PBEsol ΔSCF on r2SCAN+rVV10 geometries run on amorphous InGaZnO₄ with 6.9 OH groups/nm², O atom (bonded to C, and to Ga of the surface; accepting an H bond from O) of intact adsorbed hexafluoroacetylacetone (enol), coverage 0.86 per nm² (remark: not checked against measurements; one small patch, and a learned potential made the glass; the surface is metastable, as it has a lower form; at best metastable, as a reacted form is lower; a bond of the surface opens) finished: core-level O 1s binding-energy shift (relative to O bonded to C in gaseous Hhfac) = -2.06 eV